Crystal & Space group & Functional & Result \\
\hline
Ga$_9$Ni$_2$Sr$_3$ & Immm & r2SCAN & per-atom electron population of the occupied Ni(3d) states 8.9; centroid of the occupied Ni 3d PDOS (E$_F$ = 0) -1.86 eV; per-atom electron population of the occupied Ga(4s) states 1.2; centroid of the occupied Ga 4s PDOS (E$_F$ = 0) -6.46 eV; per-atom electron population of the occupied Ga(4p) states 2.3; centroid of the occupied Ga 4p PDOS (E$_F$ = 0) -3.11 eV \\
Fr2Ga2As2O & C2/m & r2SCAN+rVV10 & density-of-states mass of conduction electrons 0.74 m_0; electron effective density of states (Nc) at room temperature 1.6e+19 cm^-3; energy separation to the next conduction band 0.99 eV; m$_h$* 2.0 m_0; hole DOS effective mass 5.2 m_0; effective valence band density of states (300 K) 3e+20 cm^-3 \\
ZnIrCaGe & R3m & r2SCAN & spectral extent of optical hyperbolicity 0.00 eV; average interband ε₂ between 800 and 2500 nm 30 \\
Cr$_2$CaBa$_2$F$_{14}$ & P2/c & r2SCAN+U & average Bader volume of Ba 23.6 Å^3; average Bader volume of Ca 12.9 Å^3; average Bader volume of Cr 6.4 Å^3; average Bader volume of F 14.6 Å^3 \\
Mg$_3$SrBa$_2$ & P4/mmm & r2SCAN & reflectance (λ = 450 nm) 55 %; reflectance (λ = 550 nm) 55 %; reflectance (λ = 633 nm) 51 %; reflectance (λ = 650 nm) 50 % \\
OsInLi$_4$O$_6$ & C2 & r2SCAN & E$_f$ -1.83 eV per atom \\
MnCr$_5$Ta$_6$ & Immm & r2SCAN & magnitude of m$_s$(Ta) with SOC 0.22 μ_B; magnitude of m$_s$(Mn) with SOC 0.47 μ_B; total spin magnetic moment with spin-orbit coupling 3.98 μB per formula unit \\
AgScGe & Pnma & r2SCAN & E$_f$ -0.59 eV per atom \\
C$_{13}$H$_{16}$O$_5$ & C2 & r2SCAN+rVV10 & volume 8.3 Å^3/atom \\
Sc$_8$As$_4$Se$_3$ & C2/m & r2SCAN & stiffness matrix element C$_{11}$ 188 GPa; stiffness matrix element C$_{12}$ 28.5 GPa; stiffness matrix element C$_{13}$ 30.3 GPa; stiffness matrix element C$_{22}$ 183 GPa; stiffness matrix element C$_{23}$ 32.3 GPa; stiffness matrix element C$_{33}$ 182 GPa \\
Gd3Lu5O12 & P1 & r2SCAN & volume 14.6 Å^3/atom \\
ZnRuSc & I4mm & r2SCAN & E$_f$ -0.42 eV per atom \\
RhBaGe & P4/nmm & r2SCAN+rVV10 & E$_f$ -0.76 eV per atom \\
Pt$_9$TiY$_2$ & P4/mmm & r2SCAN & volume 16.5 Å^3/atom \\
InMgLa$_2$ & Fm-3m & r2SCAN & partial DOS of La 5d states at E$_F$ per eV and La atom 1.32; partial DOS of La 4f states at E$_F$ per eV and La atom 0.092; partial DOS of In 5s states at E$_F$ per eV and In atom 0.032; partial DOS of In 5p states at E$_F$ per eV and In atom 0.18 \\
PdGeSe$_3$ & C2/m & r2SCAN+rVV10 shifted to the HSE06 gap & n(589 nm) at 4° from the a axis 3.20; n (E ∥ b, λ = 589 nm) 3.95; principal refractive index at 589 nm (axis nearly normal to the ab plane) 4.06 \\